| formula | space group | case | functional | remark | electron affinity χ [eV] |
|---|---|---|---|---|---|
| SnBiSbTe4 | R3m | sheet, 2 layers | HSE06 | doubtful | 4.3 |